Calculated properties

Ti3Pd3Ge2Si, (10-10) film, roughly 11 angstroms thick, using the ordered phase's crystallographic axes, outermost germanium atoms replaced by platinum / HSE (remark: doubtful) / work function: 4.22 eV
V5Au [Cmmm, No. 65], (1 0 0)-oriented surface, t_film = 8.7 Å / mBEEF / work function: 4.80 eV
Sc4ZnC2Bi [P-6m2, No. 187], (11-20)-oriented surface, t_film = 8.4 Å / HSE / work function: 2.81 eV
Sr2Ca6Ir [Fm-3m, No. 225], (1 1 1)-oriented surface, t_film = 6.5 Å / HSE (remark: doubtful) / work function: 2.69 eV
WTi3Mo2C6 [C2/m, No. 12], (1 1 0)-oriented surface, t_film = 8.6 Å / r²SCAN / work function: 3.91 eV
Pd8SbP2 [C2/m, No. 12], (1 0 0)-oriented surface, t_film = 3.5 Å / r²SCAN / work function: 4.62 eV
Ti3VFe4 [P4/mmm, No. 123], (1 1 0)-oriented surface, t_film = 8.2 Å / GGA-PBEsol / work function: 4.58 eV
FeRh5Ga4 [P4/mmm, No. 123], (1 1 0)-oriented surface, t_film = 8.4 Å / HSEsol / work function: 4.92 eV